{"formula": "CrPtAl", "sg": "P63/mmc", "xc": "r²SCAN", "remark": "not the ground state", "density of states within about 0.2 eV of the Fermi level [states/eV per atom]": 0.589, "spin polarisation near the Fermi level [%]": 30.71, "shear modulus (Hill average) [GPa]": 60.94, "Young's modulus (Hill average) [GPa]": 161.4, "elastic constant C11 [GPa]": 297.0, "elastic constant C12 [GPa]": 144.2}
{"formula": "YPd₂Al₃", "sg": "P6/mmm, hexagonal", "xc": "optB88-vdW+SOC", "density of states within about 0.2 eV of the Fermi level [states/eV per atom]": 0.424}
{"formula": "Ti3Sn", "sg": "Pm-3m", "case": "+0.8% biaxial strain in the (001) plane", "xc": "HSE12s", "remark": "doubtful: the average over energy may be far from the value at the Fermi level itself, and can even change the other way", "density of states within about 0.2 eV of the Fermi level [states/eV per atom]": 0.881}
{"formula": "Ti₄SnSiC₂", "sg": "P-6m2, hexagonal", "case": "+1% uniaxial strain along [11-20]", "xc": "vdW-DF-cx", "density of states within about 0.2 eV of the Fermi level [states/eV per atom]": 0.409}
{"formula": "Ni₂AuZn", "sg": "I4/mmm, tetragonal", "case": "-1.5% biaxial strain in the (001) plane", "xc": "r²SCAN", "remark": "doubtful: the average over energy may be far from the value at the Fermi level itself, and can even change the other way", "density of states within about 0.2 eV of the Fermi level [states/eV per atom]": 0.835}
{"formula": "PtCo₄Ni₃", "sg": "P3m1, trigonal", "xc": "LDA", "density of states within about 0.2 eV of the Fermi level [states/eV per atom]": 1.298, "spin polarisation near the Fermi level [%]": -69.49, "largest spin moment on one atom [μB]": 1.643}
{"formula": "Nb4V2Mo3", "sg": "P-3m1", "case": "-1% biaxial strain in the (0001) plane", "xc": "r2SCAN+rVV10", "density of states within about 0.2 eV of the Fermi level [states/eV per atom]": 1.050}
{"formula": "Pd₂AgCu₂In", "sg": "P-6m2, hexagonal", "xc": "PBEsol", "density of states within about 0.2 eV of the Fermi level [states/eV per atom]": 0.353}
{"formula": "Ti2NiPt", "sg": "Pmm2", "case": "at 2 GPa", "xc": "SOGGA11", "density of states within about 0.2 eV of the Fermi level [states/eV per atom]": 1.127, "mean Fermi velocity [10⁵ m/s]": 2.612}
{"formula": "YGa", "sg": "Cmcm, orthorhombic", "xc": "PBEsol", "density of states within about 0.2 eV of the Fermi level [states/eV per atom]": 0.875, "mean Fermi velocity [10⁵ m/s]": 2.909, "shear modulus (Hill average) [GPa]": 45.51, "Young's modulus (Hill average) [GPa]": 113.2, "Poisson's ratio (Hill average)": 0.243, "longitudinal speed of sound in a polycrystal [km/s]": 4.856}
{"formula": "Ti₂CoNiSi₂", "sg": "R3m, rhombohedral", "case": "+2% biaxial strain in the (0001) plane", "xc": "r²SCAN", "remark": "doubtful: the average over energy may be far from the value at the Fermi level itself, and can even change the other way", "density of states within about 0.2 eV of the Fermi level [states/eV per atom]": 0.659}
{"formula": "ZrNiSi₃", "sg": "Cmmm, orthorhombic", "case": "at 6 GPa", "xc": "optB86b-vdW", "density of states within about 0.2 eV of the Fermi level [states/eV per atom]": 0.207}
{"formula": "V2CAs2", "sg": "R-3m", "case": "+0.75% biaxial strain in the (0001) plane", "xc": "rev-vdW-DF2", "remark": "doubtful: the average over energy may be far from the value at the Fermi level itself, and can even change the other way", "density of states within about 0.2 eV of the Fermi level [states/eV per atom]": 0.704}
{"formula": "CaScSeS", "sg": "R3m, rhombohedral", "case": "on the lattice of CaYSeS", "xc": "MS2", "density of states within about 0.2 eV of the Fermi level [states/eV per atom]": 0.504, "mean Fermi velocity [10⁵ m/s]": 4.268}
{"formula": "Co4PtNi", "sg": "Pmm2", "xc": "PBEsol", "density of states within about 0.2 eV of the Fermi level [states/eV per atom]": 1.055, "spin polarisation near the Fermi level [%]": -66.16, "largest spin moment on one atom [μB]": 1.765}
{"formula": "Zr4C2NO", "sg": "R-3m", "xc": "MS2", "density of states within about 0.2 eV of the Fermi level [states/eV per atom]": 0.325}